Crystal & System & Theory & Remark & Defect-induced Ru 3d XPS binding energy shift in the initial-state approximation, averaged over 2 atoms located 3.5 Å from the center of the defect [eV] & Defect-induced initial-state O 1s CLS of a single atom at 3.6 Å from the centre of the defect [eV] & Defect-induced initial-state Ru 3d CLS of a single atom at 3.6 Å from the centre of the defect [eV] \\
\hline
amorphous HfO2 between Ru(0001) electrodes & O vacancy (3.3 Å into the amorphous HfO2 from the electrode's outer plane; nearest its centre are O at 2.2 Å, Hf at 2.3 Å and O at 2.4 Å) in a stack & PBEsol on r²SCAN geometries & atoms' shifts narrowly missed their lab check; one small model of the interface; the stack has a lower, rebuilt form & 0.03 & 0.22 & 0.02 \\